DFT results

| crystal | space group | case | functional | remark | result |
|---|---|---|---|---|---|
| the second transition state in the aqueous cleavage of the Si-Ge bond of Si(GeH3)(OH)2-GeH3 (a cluster model of SiGe) by HF2⁻ | - | 6 further explicit waters, etchant at 1 mol/L, associative path; at this point: Si-Ge breaks | B3LYP-D4/C-PCM | - | length of the Si–Ge bond to the leaving group 3.024 Å; magnitude of the imaginary frequency ν‡ 106 cm^-1 |
| clean MgO(100) slab | - | surface Mg atom (bonded to 5 O, and to F of the adsorbate; 0.2 Å above the adsorbate-free surface's top heavy atom; one of 2 alike) beside reacted NF3 (split into FN (on Mg and O) and 2 × F (on Mg)), at a coverage of 0.71/nm² | HSE06 ΔSCF on r2SCAN+rVV10 geometries | its lab check passed, but had no case like this; its calibration, in a metal, may not carry over; other products may be lower | binding energy E_b of the magnesium 2p3/2 level with respect to the vacuum level of the surface without adsorbates (calibrated to one measured line) 53.77 eV |
| a-InZnO (In:Zn = 2:1) | - | O atom (bonded to 1 In and 3 Zn at 1.94 to 2.30 Å), defect-free, melt-quenched sample 6 | r2SCAN with semicore states | such values missed their lab check; a learned potential made the glass | ¹⁷O quadrupole coupling C_Q (eQV_zz/h) -2.78 MHz |
| cubic diamond (C) | - | B-B pair (B_C–B_C), charge -1, spin 1/2, about D3d symmetry, nucleus: C with 3 C at 1.53 to 1.54 Å and 1 B at 1.56 Å, 1.56 Å from the atom with the most spin, mean of 6 alike | DD-PBE0 on HSE06 geometries | - | carbon-13 contact hyperfine coupling 2.04 MHz; ¹³C anisotropic hyperfine parameter b (A∥ = a + 2b) 3.16 MHz; spin density integrated over the atom's Voronoi cell 0.019 electrons |
| monoclinic ZrO2 | P21/c | C on O's site, on the O site with 3 Zr neighbours at a mean 2.09 Å, net spin 1 μB at charge +3 and 2 μB at charge +2 | HSE | it has rearranged away from the named sites; one charge is never the lowest (negative U); the spin is unsure; the host also self-traps holes; such energies were too low in their lab check | vertical luminescence energy for valence-band hole capture, initial defect charge +2 1.02 eV |
| threefold-coordinated Si atom (O_3≡Si•) near the interface of SiO2 on Si(001) (model 3) | - | 3.6 Å into the amorphous SiO2 from interface 2, total charge 0, reaction: Si-H + NH3 → Si-NH2 + H2 | r2SCAN+rVV10 + transition-state theory with a kT/h prefactor | one path at one site in one model; the products have a lower arrangement; not checked against measurements | log10 of the reverse-reaction rate per second with zero-point vibrational energy correction, 125 °C -8.5; log10 of the reverse-reaction rate per second with zero-point vibrational energy correction, 400 °C 0.5 |
| α-quartz SiO2 | - | Al-N pair (Al_Si–N_O), most favourable atomic arrangement for each defect charge | DD-r2SCAN | the pair may not be bound; not checked against measurements | charge-state transition level (0/−1) referenced to the VBM 4.93 eV; d(E_T − E_V)/dp, 0/-1 level -14 meV/GPa; pressure dependence of the (0/-1) level depth below E_C, d(E_C − E_T)/dP 143 meV/GPa |
| inward diffusion of C at the TiN(100) surface | - | starting at the energetically preferred surface site and ending at the preferred site in the first 2.15 Å below the surface, 1.4 C atoms/nm² | RPBE + harmonic transition-state theory on rescaled rev-vdW-DF2 geometries and vibrations | not checked against measurements; run without spin, though it may be magnetic | log10 k (k in s⁻¹) at 200 °C 12.3; log10 k (k in s⁻¹) at 300 °C 12.4; log10 k (k in s⁻¹) at 400 °C 12.4 |
| slab of Si(110) whose top-layer atoms are each capped with one F | - | etch step (*Si)(*SiF)2SiF + Cl(g) → (*Si)(*SiF)SiClF + *SiF• (Cl• breaking the Si-Si chain bond), 1.25 nm² supercell | r2SCAN+rVV10 | this method missed its lab check on barriers; a barrierless path may exist; a lower path may exist; any barrier to the etchant's arrival is left out; other bonds change too; semilocal DFT tends to lower or remove radicals' barriers; the saddle covers only a later part of the step; the saddle covers only part of the step; the saddle may be that of another motion | energy barrier for the reverse reaction 1.12 eV |
| antipolar Hf0.5Zr0.5O2 (orthorhombic, Pbca, No. 61) with site occupancies of 6.25% Al (cation) and 3.12% Cl (anion) | - | cell and ions relaxed to zero stress, single Hf15Zr15Al2O62Cl2 SQS cell | r2SCAN+rVV10 | not checked against measurements | relative energy with respect to the ferroelectric Pca2_1 phase 4.6 meV per formula unit |
| H interstitial at the tetragonal-MoSi2(110)/Ti(0001) CSL interface | - | one impurity atom per 0.71 nm², near-coincidence match of 4:9 surface cells, in-plane rotation 0.1°, misfit accommodated by straining the titanium 2.8% and 2.5% | RPBE | the same calculation in r2SCAN missed its lab check; an idealized interface, with no sites tried inside the Ti; the conductor would break within itself first | ΔW_sep per solute atom (Rice-Wang), solute on the Ti fracture surface, negative for embrittlement -0.50 eV |
| tetragonal BaTiO3 | P4mm, tetragonal | Br on the O site, at the 1b Wyckoff position with 2 Ti nearest neighbours, average distance 2.05 Å | DD-RSH-CAM | the perfect host is probably unstable at 0 K; this method missed its lab check on levels | 0–0 transition energy for hole capture starting from charge state 0 3.50 eV; structural relaxation energy after a defect of charge 0 captures a hole 0.89 eV; average phonon energy for hole capture in charge state 0 83 meV; S (Huang–Rhys, lower bound) for h⁺ capture at q = 0 10.7; classical barrier ΔE_b for non-radiative hole capture in the 0 charge state 1.91 eV; E_em (radiative h⁺ capture, initial charge 0) 2.61 eV |